Crystal, System, Theory, Remark, Dissociation energy at 0 K [eV]
vapor-phase elimination of atomic I from AlHI2 to give AlHI, -, B2GP-PLYP-D3(BJ)//ωB97X-D3(BJ), not checked against measurements, 3.46
the gas-phase dissociation CMe2 → CMe + CH3, -, r²SCAN-D4//ωB97X-D3(BJ), not checked against measurements; a ground state's spin is unsure, 3.29
gas-phase dissociation SiMe3(OH) → SiMe2(OH) + CH3, -, ωB97M-V//ωB97X-D3(BJ), not checked against measurements, 4.05
gas-phase dissociation EtSH → CH2SH + CH3, parent molecule: ethanethiol, r²SCAN-D4//ωB97X-D3(BJ), not checked against measurements, 3.17
vapor-phase elimination of atomic F from CH2FCHF to give C2H3F, "parent molecule: 1,2-difluoroethyl radical", PBE0-D3(BJ)//ωB97X-D3(BJ), not checked against measurements, 2.09
gas-phase dissociation Si(OMe)(OEt) → Si(OEt) + OCH3, -, PBE0-D3(BJ)//ωB97X-D3(BJ), not checked against measurements, 4.51
vapor-phase elimination of atomic H from GeH2FCl to give GeHFCl, -, B2GP-PLYP-D3(BJ)//ωB97X-D3(BJ), not checked against measurements, 3.42
vapor-phase elimination of atomic I from RuOI2 to give RuOI, -, r²SCAN-D4//ωB97X-D3(BJ), not checked against measurements; a ground state's spin is unsure, 2.54
the gas-phase dissociation OsF6 → OsF5 + F, -, r²SCAN-D4//ωB97X-D3(BJ), not checked against measurements, 3.96
gas-phase dissociation InMe(OH)2 → InMe(OH) + OH, -, ωB97M-V//ωB97X-D3(BJ), not checked against measurements, 3.75
gas-phase dissociation Mo(NtBu)Cl2 → Mo(NtBu)Cl + Cl, -, PBE0-D3(BJ)//ωB97X-D3(BJ), not checked against measurements, 4.19
the gas-phase dissociation BH2Et → BHEt + H, -, CCSD(T)//ωB97X-D3(BJ), not checked against measurements, 4.43